Calculations on AlGa2P2Sb [Cm] (-1% biaxial strain in the (100) plane) with DFT-PBEsol yield a volume of 22.4 Å³/atom.

With DFT-r2SCAN, we obtain for AlB3N4 [P-43m] (at 16 GPa) a volume of 6.7 Å³/atom.